Simulation summary

## 3C-SiC (F-43m), Ba$_{\mathrm{Si}}$ center, defect density 1e20 cm-3, +2 charge state, 4 unpaired spins, electron-phonon scattering not included
PBEsol (partly with r²SCAN force constants) + T-matrix and Boltzmann transport results
remark: the same calculation in r2SCAN missed its lab check on dopants that give free carriers; leaves out scattering by the defect's spin or reorientation
⟨τ$_{ph}$-def⁻¹⟩ at 2 THz (mass difference only): 1.6 ns⁻¹
⟨τ$_{ph}$-def⁻¹⟩ at 3 THz (mass difference only): 16 ns⁻¹
⟨τ$_{ph}$-def⁻¹⟩ at 4 THz (mass difference only): 170 ns⁻¹
⟨τ$_{ph}$-def⁻¹⟩ at 6 THz (mass difference only): 180 ns⁻¹
⟨τ$_{ph}$-def⁻¹⟩ at 8 THz (mass difference only): 71 ns⁻¹
⟨τ$_{ph}$-def⁻¹⟩ at 12 THz (mass difference only): 65 ns⁻¹